DFT results

[DFT (r2SCAN)] Al3GaN4 in No. 156, -1.2% strain applied along the [0001] axis (remark: without LO-TO splitting): maximum zone-center phonon frequency (no LO-TO splitting) = 844 cm^-1